Computed values

When Lu3C2H (Immm) is calculated with r2SCAN meta-GGA, the real part of the relative permittivity at 633 nm is 8.9 and the ε″(633 nm) is 8.6.

When LuScIn intermetallic (P6_3/mmc) is calculated with r2SCAN meta-GGA, the real part of the relative permittivity at 633 nm is -3.2 and the ε″(633 nm) is 17.